formula  symmetry  case  method  remark  result
tetragonal AuVTi2  P4/mmm  -  DFT-r2SCAN  -  enthalpy of formation -0.27 eV per atom
monoclinic CuFeHf4P2  Pm  +2% strain applied along the [001] axis  AM05  -  N(E) within ~0.2 eV of E_F 0.622 states/eV per atom
tetragonal HgCu2SiS4  I-42m  at 6 GPa  DFT (LDA)  -  theoretical band-gap energy 0.65 eV
Cs2LiRhF6  P-3m1  -  LDA+U  -  average volume per atom 15.4 Å³ per atom
Hg3RbNa2BiAs  P3m1  -  DFT-r2SCAN  -  N(E) within ~0.2 eV of E_F 0.335 states/eV per atom
trigonal ZnSiSe  P3m1  -  DFT-r2SCAN  -  average volume per atom 18.4 Å³ per atom
tetragonal Al4Au4PdNi3Pt4  I4mm  -  PET-OMat-S (machine-learned potential)  -  average volume per atom 14.7 Å³ per atom
Al3MoRu2  P4/mmm  on the lattice of Ti3MoRu2  DFT-HSE06  -  theoretical band-gap energy 0.00 eV
AlSe  -  2D form  HSE06@PBE  -  theoretical E_g (direct) 3.409 eV
tetragonal Sn2CaSrO6  P4/mmm  -  AM05  without LO-TO splitting  highest phonon wavenumber at q = 0 (without LO–TO splitting) 814 cm⁻¹
orthorhombic In5Ag3  Pmmm  -  optB88-vdW  -  N(E) within ~0.2 eV of E_F 0.358 states/eV per atom
tetragonal Ni4PtCoMn4  P4/m  (001) biaxial strain, ε = +1%  DFT-r2SCAN  not the ground state  theoretical band-gap energy 0.00 eV